Computed values

r2SCAN+D3(BJ) predicts that orthorhombic CaSn3Zn2O6 in Cmm2, #35 has an E_form of -1.57 eV per atom.

SevenNet-0 (machine-learned potential) gives orthorhombic Zr2WVS8 in Pmm2, #25 (remark: doubtful: it includes the strain energy of another functional's geometry) an E_form of -1.05 eV per atom.

BEEF-vdW gives Yb2Co3NiSi4 in C222 (remark: doubtful: it includes the strain energy of another functional's geometry) an E_form of -0.63 eV per atom.

HSE06 predicts that MgNbCu2 in Fm-3m has an E_form of 0.13 eV per atom.

PBEsol gives rhombohedral Mg2AgO6I in R3, #146 (R3 order with 62% unlike pairs) an E_form of -1.32 eV per atom.

HSE06 predicts that trigonal In3BN3Sb in P3m1, #156 (remark: doubtful: it includes the strain energy of another functional's geometry) has an E_form of 0.26 eV per atom.

PBEsol gives monoclinic Sc2GaAlN4 in Cm, #8 an E_form of -1.36 eV per atom.

PBEsol gives hexagonal TiPtSn in P63/mmc, #194 an E_form of -0.65 eV per atom.

MACE-MPA-0 (machine-learned potential) gives rhombohedral MnNi6 in R-3m, #166 an E_form of 0.01 eV per atom.

HSE06+D3(BJ) gives monoclinic C10Br8N2 in P21/c, #14 (remark: doubtful: it includes the strain energy of another functional's geometry) an E_form of 0.37 eV per atom.

LDA predicts that monoclinic IrPt2PdSi4 in Pm, #6 has an E_form of -0.72 eV per atom.

LDA predicts that hexagonal NbVNi6 in P-6m2, #187 (remark: doubtful: it includes the strain energy of another functional's geometry) has an E_form of -0.28 eV per atom.

revTPSS gives tetragonal YZr4TiGe4 in P4/m, #83 (remark: doubtful: it includes the strain energy of another functional's geometry) an E_form of -0.87 eV per atom.

PBEsol gives tetragonal Cs2TcFCl5 in I4mm, #107 an E_form of -1.54 eV per atom.

PBEsol predicts that tetragonal Mg2Hf2Nb in I4/mmm, #139 has an E_form of 0.09 eV per atom.

BEEF-vdW gives rhombohedral Cd3Mg2Se4Te in R3m, #160 an E_form of -0.82 eV per atom.

revTPSS predicts that cubic CoCu in Pm-3m, #221 (remark: doubtful: it includes the strain energy of another functional's geometry) has an E_form of 0.28 eV per atom.

HSE06 predicts that monoclinic La3Rh2ZnGa2 in Cm, #8 (remark: doubtful: it includes the strain energy of another functional's geometry) has an E_form of -0.69 eV per atom.

SCAN+rVV10 predicts that rhombohedral SiZr3SnO10 in R3m, #160 (remark: doubtful: it includes the strain energy of another functional's geometry) has an E_form of -2.99 eV per atom.

rev-vdW-DF2 gives W2TiMoS8 in Pmm2 an E_form of -1.05 eV per atom.

PBEsol+D3 predicts that monoclinic C14H10P2 in P21/c, #14 has an E_form of 0.15 eV per atom.

r2SCAN predicts that rock-salt titanium monocarbide has an E_form of -1.04 eV per atom. When it is measured, the formation enthalpy is -43.85 kcal/mol, or -0.9508 eV/atom (cubic).

PET-OMat-S (machine-learned potential) predicts that monoclinic Cs2Mg2Zn6As3P3 in C2, #5 (C2 order with 67% unlike pairs) has an E_form of -0.41 eV per atom.

PET-MAD-S 1.6 (machine-learned potential) gives monoclinic Ag4TiGeSe2Te4 in Cm, #8 an E_form of -0.30 eV per atom.

MS2 predicts that trigonal RbLiSiF6 in P312, #149 (remark: doubtful: it includes the strain energy of another functional's geometry) has an E_form of -3.02 eV per atom.

PBEsol predicts that orthorhombic SrMg2Pd in Cmcm, #63 has an E_form of -0.43 eV per atom.

rSCAN gives cubic Pb2HfNbO6 in Fm-3m, #225 (remark: doubtful: it includes the strain energy of another functional's geometry) an E_form of -2.51 eV per atom.

r2SCAN predicts that triclinic Cu4ZnAl in P-1, #2 has an E_form of -0.14 eV per atom.

PBEsol predicts that monoclinic distrontium iridium tetroxide in P2/m, #10 has an E_form of -1.89 eV per atom.

r2SCAN gives monoclinic CaNi2Sb2 in C2/m, #12 an E_form of -0.54 eV per atom.

vdW-DF2 gives monoclinic Ag2Sb2MnSe6 in C2, #5 (C2 order with 44% unlike pairs) (remark: doubtful: it includes the strain energy of another functional's geometry) an E_form of -0.14 eV per atom.

PBEsol predicts that orthorhombic MgHg3Se2Te2 in Cmm2, #35 has an E_form of -0.36 eV per atom.